| compound | system | theory | remark | Ru 3d5/2 core ionization energy (relative to the vacuum level of the surface with no adsorbate, calibrated using one experimental peak) [eV] |
|---|---|---|---|---|
| hydroxylated (-111) surface of monoclinic HfO2 with 2.3 terminal and 2.3 bridging OH groups per nm² | Ru atom (bonded to 7 C) of intact adsorbed tricarbonyl(2,3-dimethylbutadiene)ruthenium, coverage 0.76 per nm² | r2SCAN ΔSCF on r2SCAN+rVV10 geometries | its lab check passed, but had no case like this; its calibration, in a metal, may not carry over; less sure for a transition metal in a compound | 287.48 |